compound  symmetry  case  functional  remark  result
gas-phase proton-transfer reaction SiH₂ClOH + H₂O → SiH₂(OH)₂ + HCl  -  -  ωB97M-V//ωB97X-D3(BJ)  this method missed its lab check on activation energies  activation enthalpy at 298 K relative to the separated reactants on the singlet surface 61.8 kJ mol⁻¹
bare, unpassivated (100) TiN  -  Al atom (in CH3Al; bonded to C, and to N of the surface) of the adsorbed product of the step AlMe2* → AlMe* + Me* (earlier: AlMe3 monomer dissociates at its bond to Me), coverage 0.86 per nm²  r2SCAN ΔSCF on r2SCAN+rVV10 geometries  not checked against measurements; the program warned about the relaxation's electronic state; the product may have lower forms  core-level Al 2p3/2 binding-energy shift (relative to Al bonded to 3 C in gaseous AlMe3, after adding the adsorbate-free surface's work function) -4.35 eV; initial-state part of the Al 2p3/2 shift (relative to Al bonded to 3 C in gaseous AlMe3, after adding the adsorbate-free surface's work function) -0.54 eV; final-state (screening) part of the Al 2p3/2 shift (relative to Al bonded to 3 C in gaseous AlMe3, after adding the adsorbate-free surface's work function) -3.81 eV
AlRu  No. 221  Zr in solid solution, rich limits set by the pure elements or spontaneous vacancies, ignoring other compounds  r²SCAN  this method missed its lab check; this route is in doubt  equilibrium activation energy for diffusion by the Ru vacancy mechanism, relative to its most stable site (Ru-rich limit) 5.70 eV; activation energy for Al-vacancy-mediated diffusion at equilibrium under Ru-rich conditions, referenced to the most stable site 5.65 eV; activation energy for Ru-vacancy-mediated diffusion at equilibrium under Al-rich conditions, referenced to the most stable site 2.46 eV; equilibrium activation energy for diffusion by the Al vacancy mechanism, relative to its most stable site (Al-rich limit) 8.11 eV
amorphous Ga-Zn-O with Ga:Zn = 1:1  -  Zn atom (bonded to 4 O; 3.53 Å from the defect) at an O vacancy holding one H (charge -1; as H on metal; the missing O was bonded to 2 Ga and 1 Zn; nearest metals Zn at 1.7 Å, Ga at 1.9 Å, Zn at 2.5 Å, Zn at 3.0 Å and Ga at 3.1 Å)  LAK on r2SCAN geometries  such values missed their lab check; a learned potential made the glass; metals trap two of the electrons; includes a lasting rearrangement of the glass  nuclear quadrupole coupling constant C_Q of ⁶⁷Zn 17.6 MHz